Computed values

Na4CuTeO6 (space group C2/c); DFT-r2SCAN (remark: the magnetic order is undecided); largest atomic moment: 0.64 μB; magnetisation: 0.08 T; lead of parallel spins over the best other order: 0.0 meV per magnetic atom
ordered Rb0.5Li0.5Cl (space group Cmcm), hydrogen interstitial; the study of a defect (r2SCAN, against HSE06's band edges); defect's formation energy in mid-gap, under the growth that favours it: 2.16 eV
Sc3ZnO (space group Cmcm); DFT-r2SCAN; density: 4.32 g/cm³; energy above competing phases: 31 meV/atom; cohesive energy: 4.77 eV/atom; states at Fermi level: 0.44 per eV per atom
Ta2Nb (space group P-3m1); DFT-r2SCAN; surface energy of the lowest termination of the easiest face: 2.17 J/m²; work function of the lowest termination of the easiest face: 4.58 eV
HgSn3SbP (space group P21/m), chlorine interstitial; r2SCAN+rVV10 (remark: with one Hg atom pushed out of its site, with the framework broken); binding energy of one added Cl atom: 1.12 eV
CsK2Au3Sb2 (space group R-3m), lithium interstitial; the study of a defect (r2SCAN+rVV10, against HSE06's band edges); defect's formation energy in mid-gap, under the growth that favours it: 0.51 eV; interstitial's formation energy in mid-gap, from its element: -0.22 eV
Zr3Ni6Al2 (space group Im-3m), carbon interstitial; DFT-r2SCAN; binding energy of one added C atom: 2.17 eV; volume that one added C atom takes up: -0.1 Å³; change of the cell's net moment with one C atom added: 0.00 μB
ZrTaN (space group P4/nmm); DFT-r2SCAN; elongation of the equilibrium shape: 1; flatness of the equilibrium shape: 1.13; share of the equilibrium shape on its main form of face: 41 %; mean surface energy of the equilibrium shape: 2.076 J/m²; formation energy of a 5 nm particle: -1.014 eV per atom; sphericity of the equilibrium shape: 0.87
TlSbO3 (space group R-3); HSE06 with spin-orbit coupling where it matters, at 300 K; density-of-states mass of the electrons in HSE06: 1.07 mₑ
Ba3MgO (space group Pm-3m); r2SCAN+rVV10; density: 4.35 g/cm³; energy above competing phases: 51 meV/atom; cohesive energy: 3.43 eV/atom; states at Fermi level: 0.45 per eV per atom
Pt2HfSi (space group Cmcm); DFT-r2SCAN; computed band gap: 0.00 eV
half-Heusler ThNiSn; r2SCAN+rVV10; density: 9.74 g/cm³; energy above competing phases: -93 meV/atom; cohesive energy: 5.64 eV/atom